{"formula": "Fe2O3", "sg": "C2/m", "xc": "r2SCAN+U", "magnitude of the spin-spiral wave vector q [° per nm]": 201, "spin-spiral period length 2π/q [Å]": 18, "departure from collinearity between the closest mutually rotated neighbouring moments in the spiral [deg]": 62}
{"formula": "triclinic Sr8Ru4WTeO24", "sg": "P-1, No. 2", "xc": "r2SCAN", "magnitude of the spin-spiral wave vector q [° per nm]": 189, "spin-spiral period length 2π/q [Å]": 19}
{"formula": "monoclinic Zn3Co2MnO6", "sg": "Pm, No. 6", "xc": "r2SCAN+U", "magnitude of the spin-spiral wave vector q [° per nm]": 292, "spin-spiral period length 2π/q [Å]": 12, "departure from collinearity between the closest mutually rotated neighbouring moments in the spiral [deg]": 85}